DFT results

a-Ga-Zn-O (cation ratio Ga:Zn = 1:5), Ga atom (bonded to 4 O; 3.73 Å from the defect) at an O vacancy holding one H (charge -1; as H on metal; the missing O was bonded to 4 Zn; nearest metals Zn at 1.4 Å, Zn at 1.6 Å, Zn at 1.8 Å, Zn at 2.2 Å and Zn at 3.6 Å) by LAK on r2SCAN geometries (remark: such values missed their lab check; a learned potential made the glass; metals trap two of the electrons, and in HSE06 such forms are almost never as stable as charge +1) -> ⁷¹Ga quadrupole coupling C_Q (eQV_zz/h) 11.3 MHz
amorphous InGaZnO₄, Ga atom (bonded to 4 O; 2.47 Å from the defect) at interstitial H (charge -1; as a hydroxyl; nearest metals Ga at 2.5 Å, Ga at 2.5 Å, Zn at 2.6 Å, Zn at 3.0 Å and In at 3.3 Å) by LAK on r2SCAN geometries (remark: such values missed their lab check; a learned potential made the glass; it may ionize in a larger cell; metals trap two of the electrons, and in HSE06 such forms are almost never as stable as charge +1; includes a lasting rearrangement of the glass; the sign means little, as η is near 1) -> ⁷¹Ga quadrupole coupling C_Q (eQV_zz/h) -26.4 MHz
In-Ga-Zn oxide (amorphous, 1:3:2 metal atomic ratio), Ga atom (bonded to 4 O; 3.96 Å from the defect) at an O vacancy (charge 0; the missing O was bonded to 2 Ga and 1 Zn; nearest metals Ga at 1.5 Å, Ga at 1.8 Å, Zn at 2.7 Å, Ga at 3.4 Å and Zn at 3.5 Å) by HSE06 on r2SCAN geometries (remark: such values missed their lab check; a learned potential made the glass) -> ⁷¹Ga quadrupole coupling C_Q (eQV_zz/h) -25.1 MHz
a-In-Ga-O (cation ratio In:Ga = 1:5), Ga atom (bonded to 5 O; to 4 O without the defect; 2.63 Å from the defect) at interstitial H (charge -1; as a hydroxyl; nearest metals Ga at 2.6 Å, Ga at 2.6 Å, In at 2.8 Å, Ga at 3.1 Å and Ga at 3.1 Å) by HSE06 on r2SCAN geometries (remark: such values missed their lab check; a learned potential made the glass; metals trap two of the electrons, and in HSE06 such forms are almost never as stable as charge +1) -> ⁷¹Ga quadrupole coupling C_Q (eQV_zz/h) -19.9 MHz
In-Ga-Zn oxide (amorphous, 4:2:3 metal atomic ratio), Ga atom (bonded to 4 O at 1.82 to 1.90 Å) (the lower in coupling of 2 such), melt-quench model no. 5, without defects by r2SCAN with semicore states (remark: such values missed their lab check; a learned potential made the glass; the sign means little, as η is near 1) -> ⁷¹Ga quadrupole coupling C_Q (eQV_zz/h) -17.6 MHz
In-Ga-Zn oxide (amorphous, 1:2:1 metal atomic ratio), Ga atom (bonded to 5 O; to 4 O without the defect; 2.45 Å from the defect) at interstitial H (charge +1; as a hydroxyl; nearest metals Ga at 2.4 Å, Ga at 2.4 Å, Ga at 2.7 Å, Ga at 2.8 Å and Ga at 3.2 Å) by r²SCAN (remark: such values missed their lab check; a learned potential made the glass; includes a lasting rearrangement of the glass) -> ⁷¹Ga quadrupole coupling C_Q (eQV_zz/h) -14.3 MHz, quadrupolar asymmetry parameter ηQ 0.18
In-Ga-Zn oxide (amorphous, 2:2:1 metal atomic ratio), Ga atom (bonded to 4 O; 3.24 Å from the defect) at interstitial H (charge -1; as H on metal; nearest metals In at 1.9 Å, In at 2.0 Å, In at 2.2 Å, Zn at 2.9 Å and Ga at 3.2 Å) by LAK on r2SCAN geometries (remark: such values missed their lab check; a learned potential made the glass; usually not the lowest form at this charge) -> ⁷¹Ga quadrupole coupling C_Q (eQV_zz/h) 16.1 MHz
In-Ga-Zn oxide (amorphous, 1:1:2 metal atomic ratio), Ga atom (bonded to 4 O; 3.36 Å from the defect) at an O vacancy (charge +2; the missing O was bonded to 2 In and 2 Zn; nearest metals Zn at 2.0 Å, In at 2.4 Å, In at 2.4 Å, Zn at 3.0 Å and Ga at 3.4 Å) by LAK on r2SCAN geometries (remark: such values missed their lab check; a learned potential made the glass; includes a lasting rearrangement of the glass) -> ⁷¹Ga quadrupole coupling C_Q (eQV_zz/h) -19.7 MHz
amorphous Ga₂O₃, Ga atom (bonded to 5 O at 1.82 to 2.19 Å), melt-quench model no. 3, without defects by r2SCAN with semicore states (remark: such values missed their lab check; a learned potential made the glass; the sign means little, as η is near 1) -> ⁷¹Ga quadrupole coupling C_Q (eQV_zz/h) 22.8 MHz
a-Ga-Zn-O (cation ratio Ga:Zn = 5:1), Ga atom (bonded to 5 O; 3.97 Å from the defect) at interstitial H (charge -1; as H on metal; nearest metals Ga at 1.7 Å, Ga at 2.0 Å, Ga at 2.2 Å, Ga at 2.7 Å and Ga at 2.9 Å) by r²SCAN (remark: such values missed their lab check; a learned potential made the glass; usually not the lowest form at this charge) -> ⁷¹Ga quadrupole coupling C_Q (eQV_zz/h) 19.8 MHz, quadrupolar asymmetry parameter ηQ 0.14
In-Ga-Zn oxide (amorphous, 3:1:2 metal atomic ratio), Ga atom (bonded to 6 O; to 5 O without the defect; 3.93 Å from the defect) at interstitial H (charge -1; as H on metal; nearest metals Zn at 1.7 Å, Zn at 1.7 Å, In at 3.0 Å, In at 3.2 Å and Ga at 3.3 Å) by r²SCAN (remark: such values missed their lab check; a learned potential made the glass; the structure isn't a minimum in HSE06; usually not the lowest form at this charge; includes a lasting rearrangement of the glass) -> ⁷¹Ga quadrupole coupling C_Q (eQV_zz/h) 10.6 MHz, quadrupolar asymmetry parameter ηQ 0.16